First-principles data

Task: estimate the r2SCAN+rVV10 result for amorphous In–Ge–Te (20 at.% In, 17 at.% Ge and 63 at.% Te) (remark: a learned potential made the glass).
Answer: specific heat capacity in the harmonic approximation at 500 K 0.214 J/g·K and specific heat capacity in the harmonic approximation at 600 K 0.214 J/g·K

Task: estimate the r2SCAN+rVV10 result for amorphous Sb40Ge6Te54 (remark: a learned potential made the glass).
Answer: specific heat capacity in the harmonic approximation at 100 K 0.171 J/g·K, specific heat capacity in the harmonic approximation at 150 K 0.188 J/g·K, specific heat capacity in the harmonic approximation at 200 K 0.195 J/g·K, specific heat capacity in the harmonic approximation at 250 K 0.198 J/g·K, specific heat capacity in the harmonic approximation at 300 K 0.200 J/g·K and specific heat capacity in the harmonic approximation at 400 K 0.202 J/g·K